Simulation summary

Q: What does PET-OMat-S (machine-learned potential) give for GaIn5Ba4Si2 (Imm2) (remark: doubtful: the cell and its end members may not have kept one structure)?
A: The ΔH_mix relative to Ba2Ga3Si (P-6m2) and Ba2In3Si (P-6m2) is 3.856 meV atom⁻¹.